Calculated properties

| crystal | space group | theory | remark | net magnetic moment [μB/atom] |
|---|---|---|---|---|
| NbIr3Ga2 | C2/m, no. 12 | PBEsol | - | 0.00 |
| Ti2CuAl3 | R-3m | r2SCAN | - | 0.30 |
| RaSmCdPSe2 | Cmcm, no. 63 | r2SCAN | 4f moments left out | 0.00 |
| La4N3F | R-3m, no. 166 | r2SCAN | - | 0.00 |
| LaBi3O9 | P-31m, no. 162 | r2SCAN+rVV10 | - | 0.00 |
| SrY2Ge2Te | Pmmn | r2SCAN | - | 0.00 |
| Hf3C2Te | P63/mmc | r2SCAN | - | 0.00 |
| MgHf2Ti3N6 | C2/m, no. 12 | r2SCAN | - | 0.00 |
| MgGeP2 | P4_12_12, no. 92 | r2SCAN | - | 0.00 |
| Ag7V8O24 | Pm, no. 6 | r2SCAN | the magnetic order is undecided | 0.02 |
| Cs4SnF3 | I-43m | r2SCAN | - | 0.00 |
| Sr10CoFe4Mo5O30 | P-1 | r2SCAN+U | - | 0.00 |